| compound | symmetry | method | remark | energy of mixing from K3TaNb2O9 and Na3TaNb2O9 in the Amm2 structure [meV/atom] |
|---|---|---|---|---|
| Nb₂TaNaK₂O₉ | Pm | revTPSS | doubtful: it includes the strain energy of another functional's geometry | 0.739 |